LAK on r²SCAN geometries predicts that an O atom (bonded to 3 Ga; 3.85 Å from the defect) at an O vacancy (charge +2; the missing O was bonded to 2 Ga and 1 Zn; nearest metals Zn at 1.7 Å, Ga at 2.2 Å, Ga at 2.6 Å, Ga at 3.1 Å and Zn at 3.1 Å) in a-Ga-Zn-O (cation ratio Ga:Zn = 2:1) (remark: such values missed their lab check; a learned potential made the glass; includes a lasting rearrangement of the glass) has a NQCC C_Q for ¹⁷O of 5.43 MHz.

DFT-r2SCAN gives an O atom (bonded to 2 In and 1 Ga; 3.86 Å from the defect) at an O vacancy (charge +2; the missing O was bonded to 4 In; nearest metals In at 2.2 Å, In at 2.4 Å, In at 2.5 Å, In at 2.5 Å and In at 3.0 Å) in a-InGaZnO (In:Ga:Zn = 3:2:1) (remark: such values missed their lab check; a learned potential made the glass) a NQCC C_Q for ¹⁷O of 4.86 MHz and an EFG tensor asymmetry of 0.17.